Computed values

Formula  Space group  Case  measured  Theory  Result
triclinic KAl2S2I3  #2  NSP calculation  -  PBE  ρ 2.27 g/cm3; cohesion energy 3.28 eV per atom
orthorhombic HfIr  #63  -  -  r2SCAN  ρ 17.33 g/cm3; decomposition energy ΔEd (compound minus competing phases) 57 meV atom⁻¹; cohesion energy 7.74 eV per atom; density of states at the Fermi energy 0.51 per eV per atom
tetragonal Zn2ScF7  #139  -  -  r2SCAN  ρ 2.04 g/cm3; decomposition energy ΔEd (compound minus competing phases) 145 meV atom⁻¹; cohesion energy 4.42 eV per atom
cubic Fe6GaSn  #225  -  -  PBE  ρ 8.36 g/cm3; decomposition energy ΔEd (compound minus competing phases) 65 meV atom⁻¹; cohesion energy 4.41 eV per atom; density of states at the Fermi energy 0.48 per eV per atom
triclinic Be2(BO3)(OH)·H2O  #1  -  Be2(BO3)(OH)(H2O) (berborite): density = 2.05 g/cm³  r2SCAN+rVV10  ρ 2.09 g/cm3; decomposition energy ΔEd (compound minus competing phases) -1 meV atom⁻¹; cohesion energy 5.37 eV per atom
tetragonal KLi2BN2  #139  -  -  r2SCAN+rVV10  ρ 2.21 g/cm3; decomposition energy ΔEd (compound minus competing phases) -39 meV atom⁻¹; cohesion energy 4.24 eV per atom
trigonal KMgCr2F9  #156  -  -  r2SCAN+U  ρ 3.21 g/cm3
rhombohedral TlCN  #160  -  TlCN (CsCl type, Pm-3m): density = 5.96 g/cm³  r2SCAN  ρ 6.29 g/cm3; decomposition energy ΔEd (compound minus competing phases) 374 meV atom⁻¹; cohesion energy 4.46 eV per atom
La3Sb2Te3  P63/mcm  -  -  PBE  ρ 6.67 g/cm3; decomposition energy ΔEd (compound minus competing phases) 115 meV atom⁻¹; cohesion energy 4.43 eV per atom; density of states at the Fermi energy 0.77 per eV per atom
BAs  R3m  -  BAs (zincblende, F-43m): density = 5.22 g/cm³ (300 K)  r2SCAN  ρ 5.21 g/cm3; decomposition energy ΔEd (compound minus competing phases) 27 meV atom⁻¹; cohesion energy 4.63 eV per atom
monoclinic Sc4NiPt  #11  -  -  r2SCAN  ρ 6.15 g/cm3; decomposition energy ΔEd (compound minus competing phases) 4 meV atom⁻¹; cohesion energy 5.10 eV per atom; density of states at the Fermi energy 0.98 per eV per atom
tetragonal Bi2O2Te (bismuth oxytelluride)  #139  -  -  r2SCAN  ρ 9.43 g/cm3; decomposition energy ΔEd (compound minus competing phases) -7 meV atom⁻¹; cohesion energy 3.46 eV per atom
TaFe4Al8  I4/mmm  -  -  r2SCAN  ρ 5.78 g/cm3; cohesion energy 4.52 eV per atom; density of states at the Fermi energy 0.42 per eV per atom
tetragonal Cs2CaSnPo4  #121  -  -  r2SCAN+rVV10  ρ 6.13 g/cm3; cohesion energy 3.05 eV per atom
rhombohedral Sr2HfTiO6  #155  -  -  r2SCAN  ρ 6.44 g/cm3; decomposition energy ΔEd (compound minus competing phases) 17 meV atom⁻¹; cohesion energy 6.70 eV per atom
orthorhombic USiB  #62  -  -  r2SCAN  ρ 10.26 g/cm3; decomposition energy ΔEd (compound minus competing phases) 155 meV atom⁻¹; cohesion energy 5.79 eV per atom; density of states at the Fermi energy 0.73 per eV per atom
rhombohedral Mn2(SO4)3 (dimanganese trisulfate)  #148  -  density = 3.24 g/cm³ (hexagonal)  r2SCAN  ρ 3.05 g/cm3; cohesion energy 4.50 eV per atom
monoclinic BaLaScO4  #4  -  -  r2SCAN  ρ 5.81 g/cm3; decomposition energy ΔEd (compound minus competing phases) 37 meV atom⁻¹; cohesion energy 6.57 eV per atom
rhombohedral Li4Mg3Hg2  #146  -  -  r2SCAN  ρ 4.88 g/cm3; cohesion energy 1.59 eV per atom; density of states at the Fermi energy 0.29 per eV per atom
rhombohedral CrSbO3  #148  -  -  r2SCAN  ρ 4.78 g/cm3; decomposition energy ΔEd (compound minus competing phases) -4 meV atom⁻¹; cohesion energy 4.84 eV per atom
BaCa2Br6  I-42m  -  -  r2SCAN+rVV10  ρ 3.48 g/cm3; decomposition energy ΔEd (compound minus competing phases) 101 meV atom⁻¹; cohesion energy 4.01 eV per atom
tetragonal InAlS2  #140  -  -  r2SCAN+rVV10  ρ 3.83 g/cm3; decomposition energy ΔEd (compound minus competing phases) -45 meV atom⁻¹; cohesion energy 4.15 eV per atom
orthorhombic Cr3B4  #71  -  density = 5.76 g/cm³ (orthorhombic)  r2SCAN  ρ 5.90 g/cm3; decomposition energy ΔEd (compound minus competing phases) 21 meV atom⁻¹; cohesion energy 5.40 eV per atom; density of states at the Fermi energy 0.51 per eV per atom
tetragonal CsCoO2  #98  -  -  r2SCAN+U  ρ 4.96 g/cm3